First-principles data

Sr5Bi2O2 (space group Ima2) by r²SCAN → net magnetic moment 0.00 μB/atom
tin disulfide (SnS2) (space group R-3m) by r2SCAN+rVV10 → net magnetic moment 0.00 μB/atom
Lu7GeNb7WO32 (space group P1) by r²SCAN → net magnetic moment 0.00 μB/atom
Na2VSi2O7 (space group C2/c) by r2SCAN+U (remark: the magnetic order is undecided) → net magnetic moment 0.08 μB/atom
zirconium triselenide (ZrSe3) (space group P2_1/m) by optB86b-vdW → net magnetic moment 0.00 μB/atom
Sc5In7Sn8 (space group P4/m) by r²SCAN → net magnetic moment 0.00 μB/atom
InGaTe2 (space group C2/c) by r2SCAN+rVV10 → net magnetic moment 0.00 μB/atom
YZrAsS (space group P4/nmm) by r²SCAN → net magnetic moment 0.00 μB/atom
palladium tetrafluoride (PdF4) (space group Fdd2) by r2SCAN+rVV10 → net magnetic moment 0.00 μB/atom
Cu2W2O7 (space group P-1) by r²SCAN → net magnetic moment 0.00 μB/atom
ReRuAlSi2 (space group P3m1) by r²SCAN → net magnetic moment 0.00 μB/atom
Ba4Sn3O10 (space group C2/c) by r²SCAN → net magnetic moment 0.00 μB/atom